Calculations on the band of the N-H stretch of weakly hydrogen-bonded NH2 bonded to Hf and Si (the lower in wavenumber of 2 such; one mode per cell) at the reacting site after the step N-H* + Hf(NEtMe)4 → N-Hf(NEtMe)3* + HNEtMe on α-cristobalite SiO2(101) at a coverage of 4.9 NH2 nm⁻² (simulation cell of 1.6 nm²) with r2SCAN+rVV10 (remark: not checked against measurements; one of several forms of this termination; the product may have lower forms) yield an integrated IR absorption intensity per cell, polarised along the surface normal of 2.9 km/mol.

Calculations on the band of the Al-C stretch of CH3 bonded to Al (one mode per cell) at the reacting site after the step AlHMe2 → AlMe2* + H* on clean Mo(110) (simulation cell of 1.1 nm²) with r2SCAN+rVV10 (remark: not checked against measurements; the product may have lower forms) yield an integrated IR absorption intensity per cell, polarised along the surface normal of 13 km/mol.

With r2SCAN+rVV10, we obtain for the band of the scissor of NH2 bonded to Si (one mode per cell) at the reacting site before the step N-H* + N-HfCl3* → (N)2HfCl2* + HCl (earlier: HfCl4 binds at N-H and loses Cl as HCl) on β-phase Si3N4 (0001) surface with areal densities of 6.0 NH2/nm² and 6.0 NH/nm² (simulation cell of 1.5 nm²) (remark: not checked against measurements) an integrated IR absorption intensity per cell, polarised along the surface normal of 25 km/mol.

With GGA-PBEsol, we obtain for the band of the bend of OH bonded to Ga (one mode per cell) at the reacting site before the step O-H* + O-SiMe2(NMe2)* → (O)2SiMe2* + HNMe2 (earlier: SiMe2(NMe2)2 binds at O-H and loses NMe2 as HNMe2) on a-InGaZnO4 with 6.9 surface OH sites per nm² (simulation cell of 1.2 nm²) (remark: not checked against measurements; one small patch, and a learned potential made the glass; rough, from few k-points) an IR band intensity per simulation cell (sum over both field directions parallel to the surface) of 54 km/mol.